Calculated properties

- monoclinic HfO2 [P21/c], P on O's site, on the O site with 3 Hf neighbours at a mean 2.08 Å, net spin 0 μB at charge +5 and 1 μB at charge +4, in a metastable form at charge +4: r2SCAN (remark: it has rearranged away from the named sites; one charge is never the lowest (negative U); such energies were too low in their lab check) photon energy of vertical emission on electron capture at charge +5, if radiative 1.11 eV
- monoclinic ZrO₂, oxygen-site sulfur (SO), oxygen site having 3 zirconium neighbours, mean distance 2.09 Å, excess of spin-up over spin-down worth 1 μB at charge +3 and 0 μB at charge +2, charge +2 relaxed to a metastable form: r2SCAN (remark: it has rearranged away from the named sites; one charge is never the lowest (negative U); such energies were too low in their lab check) photon energy of vertical emission on electron capture at charge +3, if radiative 2.70 eV
- c-Si, cobalt at an interstitial site (Coᵢ), total spin moment of 2 μB in the +1 charge state and 1 μB in the 0 charge state: r2SCAN (remark: the spin is unsure; such energies were too low in their lab check) photon energy of vertical emission on electron capture at charge +1, if radiative 0.19 eV, Franck-Condon photoionization energy for electron release from charge 0 0.26 eV, photon energy of vertical emission on hole capture at charge 0, if radiative 0.51 eV, vertical photoionisation energy for hole release from charge state +1 0.59 eV
- α-quartz SiO₂ [P3₂21], oxygen-site phosphorus (PO), M_tot = 1 μ_B at q = +2, M_tot = 2 μ_B at q = +1, metastable state at q = +1: DD-r²SCAN (remark: it has rearranged away from the named sites; such values missed their lab check) photon energy of vertical emission on electron capture at charge +2, if radiative 3.19 eV, Franck-Condon photoionization energy for electron release from charge +1 8.68 eV, photon energy of vertical emission on hole capture at charge +1, if radiative 1.90 eV, vertical photoionisation energy for hole release from charge state +2 7.39 eV